Simulation summary

The reaction O-[C6H11]* + HfCl4 → O-HfCl3* + [C6H11]Cl at a full inhibitor layer of 3-hexyne (bound by hexyne + H* → C6H11*; 2.7 per nm²), less one molecule per cell, on amorphous WO3 surface bearing 4.1 OH groups per square nanometer, a model of the native oxide on W metal (at a gas pressure of 10 Pa, in a 1.46 nm² simulation cell) was studied in transition-state theory on HSE06-D3(BJ)//r2SCAN+rVV10 (remark: not checked against measurements; from a constrained structure, not a true saddle; its electronic state is in doubt; one patch of a glass that a learned potential made; other bonds change too; with estimated vibrations), where its log k (base 10, k in s⁻¹) for the surface reaction from the adsorbed state at 250 °C equals -11.1.
The reaction [C8H17O3P]H* + RuO4 → [C8H17O3P]RuO3(OH)* at a full inhibitor layer of octylphosphonic acid (bound by OctPO3H2 → PC8H18O3* + ½ H2; 5.4 per nm²), less one molecule per cell, on clean Cu(111) surface (simulation cell cross-section 1.48 nm²) was studied in rev-vdW-DF2//r2SCAN+rVV10 (remark: not checked against measurements; the reference layer relaxed to a lower form), where its ΔE_r for forming the adsorbed products from the non-interacting reactants equals -1.48 eV.
The reaction Ru(acac)3 → C15H20O6Ru* + H* (by C-H scission; Ru(acac)3 = tris(acetylacetonato)ruthenium) at a full inhibitor layer of (dimethylamino)trimethylsilane (bound by SiMe3(NMe2) → SiC5H14N* + ½ H2; 1.9 per nm²) on clean Ru(0001) surface (simulation cell cross-section 1.57 nm²) was studied in rev-vdW-DF2//r2SCAN+rVV10 (remark: not checked against measurements; the inhibitors move aside, over an unknown barrier), where its ΔE_r for forming the adsorbed products from the non-interacting reactants equals -0.54 eV.
Within r2SCAN+rVV10, (cyclopentadienyl)tris(dimethylamido)hafnium adsorbed on adsorbate-free amorphous HfO2 (simulation cell cross-section 1.19 nm²) (remark: crowded by its periodic images; one patch of a glass that a learned potential made) is found to have an energy change on adsorption of the intact molecule (negative if bound) of -3.19 eV.
The reaction Ge-H* + MoOCl4 → Ge-MoOCl3* + HCl on Si0.5Ge0.5(100) with OH on each dimer's Si and H on its Ge, on alternate sides of the row (simulation cell cross-section 1.22 nm²) was studied in HSE06-D3(BJ)//r2SCAN+rVV10 (remark: r2SCAN+rVV10 missed its lab check on barriers; an electron probably moves on adsorption; one random arrangement of the alloy), where its E_TS − E_IS, with the adsorbed state as initial state (IS) equals 1.00 eV.
Within rev-vdW-DF2//r2SCAN+rVV10, the reaction MoF6 → MoF4* + F* + F* at a full inhibitor layer of 3-hexyne (bound by hexyne → C6H9* + ½ H2; 3.3 per nm²) on clean Mo(110) surface (simulation cell cross-section 1.54 nm²) (remark: not checked against measurements; other bonds change too; the inhibitors move aside, over an unknown barrier) is found to have a ΔE_r for forming the adsorbed products from the non-interacting reactants of -0.66 eV.
The reaction O-H* + HfCp(NMe2)3 → O-Hf(NMe2)3* + CpH (HfCp(NMe2)3 = (cyclopentadienyl)tris(dimethylamido)hafnium) on OH-terminated 4H-SiC(0001) (one OH per surface Si atom) (simulation cell cross-section 0.98 nm²) was studied in optB88-vdW//r2SCAN+rVV10 (remark: not checked against measurements; on the hexagonally stacked one of this polytype's two terraces; other bonds change too), where its overall reaction energy, separated reactants to separated products equals -1.31 eV.
Within transition-state theory on HSE06-D3(BJ)//r2SCAN+rVV10, bis(cyclopentadienyl)dihydridomolybdenum adsorbed on a full inhibitor layer of acetic acid (bound by AcOH + NH2* → C2H3O2* + NH3; 4.3 per nm²), less one molecule per cell, on amorphous Si3N4 with 4.3×10¹⁴ cm⁻² NH2 and 4.3×10¹⁴ cm⁻² NH (simulation cell cross-section 1.16 nm²) (remark: not checked against measurements; one patch of a glass that a learned potential made; the slab has a lower form; with estimated vibrations) is found to have an Arrhenius E_des for intact molecular desorption at 250 °C of 0.80 eV, a log10 of the molecular desorption rate constant in s⁻¹ at 150 °C of 7.5, a log10 of the molecular desorption rate constant in s⁻¹ at 250 °C of 9.3 and a log10 of the molecular desorption rate constant in s⁻¹ at 350 °C of 10.5.
Within transition-state theory on r2SCAN+rVV10, HfCl4 adsorbed on a full inhibitor layer of octylphosphonic acid (bound by OctPO3H2 + OH* → PC8H18O3* + H2O; 4.1 per nm²), less one molecule per cell, on amorphous SiO2 with 4.1 OH/nm² (simulation cell cross-section 1.45 nm²) (remark: not checked against measurements; it binds more strongly between the inhibitors; one patch of a glass that a learned potential made; rates may be too high at low temperature; the reference layer relaxed to a lower form; the slab has a lower form; with estimated vibrations) is found to have an Arrhenius E_des for intact molecular desorption at 250 °C of 0.54 eV, a lg(A/s⁻¹) for desorption of the undissociated molecule, T = 250 °C of 16.5, a log10 of the molecular desorption rate constant in s⁻¹ at 150 °C of 10.0, a log10 of the molecular desorption rate constant in s⁻¹ at 250 °C of 11.3 and a log10 of the molecular desorption rate constant in s⁻¹ at 350 °C of 12.1.
Within rev-vdW-DF2//r2SCAN+rVV10, the reaction RuEt(CO)2* + H2 → RuH(CO)2* + C2H6 on amorphous Al2O3 with 7.2 OH per nm², carrying the product of O-H* + RuCpEt(CO)2 → O-RuEt(CO)2* + CpH (simulation cell cross-section 1.11 nm²) (remark: not checked against measurements; one patch of a glass that a learned potential made; the precursor's own reaction is doubtful; the slab has a lower form) is found to have a ΔE_r for forming the adsorbed products from the non-interacting reactants of -0.44 eV, an overall reaction energy, separated reactants to separated products of -0.51 eV and an energy cost of desorbing the volatile by-product of -0.07 eV.
The reaction Mo(cht)(CO)3 → Mo(cht)(CO)2* + CO* (Mo(cht)(CO)3 = tricarbonyl(cycloheptatriene)molybdenum) at a full inhibitor layer of 3-hexyne (bound by hexyne → C6H9* + ½ H2; 3.4 per nm²), less one molecule per cell, on clean W(110) surface (at a gas pressure of 10 Pa, in a 1.48 nm² simulation cell) was studied in transition-state theory on r2SCAN+rVV10 (remark: not checked against measurements; from a constrained structure, not a true saddle; the rate leaves out the wait in a deeper state, so may be far too fast; the top may be a constrained point on the way into the layer; with estimated vibrations), where its base-10 logarithm of the reactive sticking coefficient, 250 °C equals -2.8.
Within r2SCAN+rVV10, the reaction MoH(C5H5)2* + H2 → MoH2(C5H5)2* + H* (with that H on an atom that held the fragment) on TiN(111), with a full layer of O in the places of the next N, and H on one O in three, carrying the product of O-H* + MoCp2H2 → O-MoH(C5H5)2* + H2 (simulation cell cross-section 0.93 nm²) (remark: not checked against measurements; a structure isn't fully relaxed; the precursor's own reaction is doubtful; the reference surface relaxed to a lower form) is found to have an E_TS − E_IS, with the adsorbed state as initial state (IS) of 0.97 eV and a ΔE_TS (vs. separated reactants) of 0.85 eV.
Within transition-state theory on optB88-vdW//r2SCAN+rVV10, the reaction [C4H9S]* + MoCl5 → Cl* + [C4H9S]MoCl4 at a full inhibitor layer of butanethiol (bound by BuSH + OH* → C4H9S* + H2O; 5.7 per nm²) on wurtzite-type CoO(0001) surface with a bridging OH coverage of 5.7 nm⁻² (model of the native oxide of Co) (at a gas pressure of 10 Pa, in a 1.40 nm² simulation cell) (remark: not checked against measurements; from a constrained structure, not a true saddle; in the adsorbed product the ligand only bridges to the surface; its electronic state is in doubt; other bonds change too; the separated products may be too high; the top may be a constrained point on the way into the layer; this method nearly closes the oxide's gap; with estimated vibrations) is found to have a log10 of the site-normalized net reaction rate in s⁻¹ at 250 °C, with competing channels neglected of -17.5, a log10 of the site-normalized net reaction rate in s⁻¹ at 400 °C, with competing channels neglected of -13.8 and a log10 of the site-normalized net reaction rate in s⁻¹ at 550 °C, with competing channels neglected of -11.3.
Within optB88-vdW//r2SCAN+rVV10, the reaction Hf(NMe2)4 → C8H23HfN4* + H* (by C-H scission; Hf(NMe2)4 = tetrakis(dimethylamido)hafnium) on bare NiSi(010), in the setting Pnma, whose b is the shortest axis (1.13 nm² cell) (remark: r2SCAN+rVV10 missed its lab check on barriers; crowded by its periodic images; the slab has a lower form) is found to have an E_TS − E_IS, with the adsorbed state as initial state (IS) of 1.57 eV and a ΔE_TS (vs. separated reactants) of -1.57 eV.
Within r2SCAN+rVV10, the reaction Ru(EtCp)* + H2 → RuH(EtCp)* + H* (with that H on an atom that held the fragment) on amorphous MoO3 with 4.1 OH per nm² (a model of molybdenum's native oxide), carrying the product of O-H* + Ru(EtCp)2 → O-Ru(EtCp)* + EtCpH (simulation cell cross-section 1.46 nm²) (remark: not checked against measurements; from a constrained structure, not a true saddle; one patch of a glass that a learned potential made; the reference surface relaxed to a lower form) is found to have an E_TS − E_IS, with the adsorbed state as initial state (IS) of 0.73 eV and a ΔE_TS (vs. separated reactants) of 0.64 eV.
H2 adsorbed on Cu2O(100) with 5.6 bridging OH per nm² (a model of copper's native oxide), carrying the product of O-H* + WF6 → O-WF5* + HF (at a gas pressure of 10 Pa, in a 1.43 nm² simulation cell) was studied in transition-state theory on HSE06-D3(BJ)//r2SCAN+rVV10 (remark: not checked against measurements), where its log10 of the equilibrium fractional coverage of the molecular (non-dissociated) precursor state at 250 °C, ignoring its reactions equals -7.5.
Tricarbonyl(trimethylenemethane)ruthenium adsorbed on unpassivated (111)-oriented CoSi2 with a terminal Si-Co-Si trilayer (simulation cell cross-section 1.10 nm²) was studied in r2SCAN+rVV10 (remark: not checked against measurements; a lower, reacted state exists; includes a rearrangement of the surface; the adsorbed molecule has a nearly broken bond), where its energy change on adsorption of the intact molecule (negative if bound) equals -3.16 eV.
H2 adsorbed on hydroxylated monoclinic ZrO2(-111), with 4.5 bridging OH per nm², carrying the product of O-H* + Mo(NMe2)4 → O-Mo(NMe2)3* + HNMe2 (1.33 nm² cell, gas at 10 Pa) was studied in transition-state theory on r2SCAN+rVV10 (remark: not checked against measurements; a bond of the adsorbed molecule is much longer than in the gas; includes a rearrangement of the surface; the precursor's own reaction is doubtful), where its log10 of the equilibrium fractional coverage of the molecular (non-dissociated) precursor state at 250 °C, ignoring its reactions equals -9.4.
The reaction N-H* + Hf(NEtMe)4 → N-Hf(NEtMe)3* + HNEtMe (Hf(NEtMe)4 = tetrakis(ethylmethylamido)hafnium) on Si(100)-2×1 fully covered by H–Si–Si–NH2 dimers with the same orientation along the row (at a gas pressure of 10 Pa, in a 1.18 nm² simulation cell) was studied in transition-state theory on HSE06-D3(BJ)//r2SCAN+rVV10 (remark: r2SCAN+rVV10 missed its lab check on sticking probabilities; crowded by its periodic images), where its log10 of the site-normalized net reaction rate in s⁻¹ at 150 °C, with competing channels neglected equals 3.5, its log10 of the site-normalized net reaction rate in s⁻¹ at 250 °C, with competing channels neglected equals 2.0, its log10 of the site-normalized net reaction rate in s⁻¹ at 350 °C, with competing channels neglected equals 0.8 and its log10 of the site-normalized net reaction rate in s⁻¹ at 450 °C, with competing channels neglected equals 0.0.
The reaction PCl3 → PCl2* + Cl* on Ge(100)-(2×1), with one H on each dimer atom (1.28 nm² cell) was studied in optB88-vdW//r2SCAN+rVV10 (remark: r2SCAN+rVV10 missed its lab check on barriers; a structure isn't fully relaxed; an approximate top, which may be no true saddle; other bonds change too; the saddle may be that of another motion), where its E_TS − E_IS, with the adsorbed state as initial state (IS) equals 1.25 eV and its ΔE_TS (vs. separated reactants) equals 0.84 eV.
The reaction Ru(EtCp)(dmpd) → Ru(EtCp)* + dmpd* (Ru(EtCp)(dmpd) = (2,4-dimethylpentadienyl)(ethylcyclopentadienyl)ruthenium) on bare cubic TaN(100), distorted (simulation cell cross-section 1.54 nm²) was studied in r2SCAN+rVV10 (remark: a structure isn't fully relaxed; an unconfirmed saddle; the ideal slab's distortion is peculiar to this cell), where its partial charge of the reacting Ta atom at the transition state from Bader analysis equals 2.01 e and its partial charge of the reacting Ru atom at the transition state from Bader analysis equals 0.53 e.
The reaction O-H* + MoOCl4 → O-MoOCl3* + HCl on hydroxylated rutile SnO2(110), with 4.7 terminal OH and 4.7 bridging OH per nm² (1.29 nm² cell) was studied in rev-vdW-DF2//r2SCAN+rVV10 (remark: r2SCAN+rVV10 missed its lab check on barriers; a higher saddle may lie on the way; a lower path may exist; other bonds change too; sensitive to the slab's thickness; the products lie above the transition state; the saddle covers only an earlier part of the step; the saddle covers only part of the step; the saddle may be that of another motion), where its largest E_a from a path minimum equals 0.17 eV.